Crystal & Space group & Theory & Result \\
\hline
CaNi$_2$Ge & P6$_3$/mmc, No. 194 & r2SCAN & real part of the relative permittivity at 633 nm -2.4; imaginary part of the dielectric constant at a wavelength of 633 nm 9.8 \\
La$_2$RuSn$_4$ & Amm2, No. 38 & r2SCAN & plasma frequency 2.78 eV; root-mean-square Fermi velocity 3.24 ×10⁵ m/s; ρ·λ 23.1 ×10⁻¹⁶ Ω m²; minimum plasma frequency 1.88 eV; largest intraband plasma frequency 3.57 eV; ρλ product along the best axis 13.8 ×10⁻¹⁶ Ω m² \\